Computed values

linear response in PBEsol run on SrNbO3 (Pnma) finished: λep = 0.23
DFT-r2SCAN run on RbPb2Ta3O10 (Amm2) finished: smallest vertical gap to the next band up among states near the conduction band edge = 0.00 eV, minimum VB1–VB2 splitting over states near the VBM = 0.16 eV
r2SCAN, from the Fermi surface run on Ni2BaP4 (I4/mmm, tetragonal) finished: direction-averaged plasma frequency = 3.59 eV
DFT-r2SCAN run on BaSb2Se4 (P21/c, monoclinic) finished: electronic dielectric constant = 9.67
DFT-PBEsol run on PtBaH3 (I4/mcm, tetragonal) finished: magnetic moment = 0.00 μ_B/atom
DFT-HSE06 run on KSeO2F (P21/m, monoclinic) finished: static εr = 6.1
time-dependent LDA run on Cr2B3 (Cmcm, orthorhombic) finished: position of the main maximum of −Im(1/ε) in TD-DFT = 25.5 eV
DFT-r2SCAN run on InHf2B (P63/mmc, hexagonal) finished: theoretical density = 10.55 g/cm3, energy relative to competing phases = 52 meV atom⁻¹, cohesion energy = 5.84 eV per atom, electronic DOS g(EF) = 0.48 per eV per atom